GGA-PBEsol run on H-covered Si(001)-2×1, band of the Ge-H stretch of GeH bonded to Ge and two Si (2 modes per cell) at the reacting site after the step H* + H* → H2(g) (with one atom from each of two neighbouring top atoms that aren't dimerised (GeH-H and GeH-H); each site atom also has an outer H), 2.4 nm² cell (remark: the product may have lower forms) finished: mean length of the stretching bonds = 1.546 Å
rev-vdW-DF2 run on dried amorphous SiO2 with strained, exposed Si sites and 1.4 free OH/nm², band of the symmetric C-H stretch of CH3 bonded to Si (3 modes per cell) at the reacting site after the step O-H* + SiMe3(NMe2) → O-SiMe3* + HNMe2, slab model with a cell area of 1.5 nm² (remark: one small patch, and a learned potential made the glass; the product may have lower forms) finished: mean length of the stretching bonds = 1.103 Å